PET-OMAD-S (machine-learned potential) gives cubic ScAuZnIn [F-43m] a ΔHf of -0.48 eV atom⁻¹.
PBEsol gives monoclinic Rb2AuCuSe2 [C2/m] a ΔHf of -0.68 eV atom⁻¹.
SevenNet-0 (machine-learned potential) predicts that monoclinic LiSn2I5 [C2] has a ΔHf of -0.82 eV atom⁻¹.
PBEsol gives hexagonal CaPtCu4 [P-6m2] a ΔHf of -0.28 eV atom⁻¹.
SevenNet-l3i5 (machine-learned potential) gives tetragonal Ti2NbRh3 [P4/mmm] a ΔHf of -0.65 eV atom⁻¹.
r2SCAN predicts that monoclinic Ag2AuCu2 [Cm] has a ΔHf of 0.04 eV atom⁻¹.
HSE06 gives orthorhombic LaPdIn2Si [Imm2] a ΔHf of -0.68 eV atom⁻¹.
optB88-vdW predicts that orthorhombic BiInS3 [Cmc21] has a ΔHf of -0.61 eV atom⁻¹.
AM05 gives monoclinic Ti2VMoC4 [P2/m] (remark: doubtful: it includes the strain energy of another functional's geometry) a ΔHf of -0.59 eV atom⁻¹.
PBEsol+D3(BJ)-ATM predicts that orthorhombic ordered Ba0.75Ca0.25Te [Cmmm] has a ΔHf of -1.74 eV atom⁻¹.
LDA predicts that rhombohedral Au3NbSe3Te [R3m] has a ΔHf of -0.08 eV atom⁻¹.
RPA@r²SCAN gives trigonal AuSnSb [P3m1] (remark: doubtful: it includes the strain energy of another functional's geometry) a ΔHf of -0.02 eV atom⁻¹.
MACE-MPA-0 (machine-learned potential) predicts that rhombohedral InGa3BAs5 [R3m] has a ΔHf of -0.09 eV atom⁻¹.
SevenNet-l3i5 (machine-learned potential) predicts that trigonal Ga2AlPAs2 [P3m1] has a ΔHf of -0.44 eV atom⁻¹.
LDA predicts that rhombohedral KAsTe2 [R3m] has a ΔHf of -0.42 eV atom⁻¹.
SCAN+rVV10 gives VMnIn [I4mm] a ΔHf of 0.11 eV atom⁻¹.